Task: estimate the r2SCAN on HSE06 geometries result for a Li–F defect pair (Li_{Zn}–F_{O}) in InGaZnO4 in P2/m, no. 10 (Ga and Zn ordered in rows, charge +2, spin 1, on the O site with 3 In and 1 Zn at a mean 2.12 Å, about C1 symmetry, nucleus: Zn with 4 O at 1.93 to 1.99 Å, 2.55 Å from the atom with the most spin) (remark: the isotropic part lacks core polarization).
Answer: isotropic ⁶⁷Zn hyperfine coupling a -9.85 MHz and axial ⁶⁷Zn hyperfine coupling b (A∥ = a + 2b) 1.71 MHz

Task: estimate the PBEsol on HSE06 geometries result for substitutional Cr on the Zn site (Cr_{Zn}) in wurtzite ZnO (charge +2, spin 1, about C3v symmetry, nucleus: Zn with 4 O at 1.94 to 2.11 Å, 3.27 Å from the atom with the most spin, mean of 9 alike) (remark: the isotropic part lacks core polarization).
Answer: isotropic ⁶⁷Zn hyperfine coupling a 4.30 MHz and axial ⁶⁷Zn hyperfine coupling b (A∥ = a + 2b) 0.27 MHz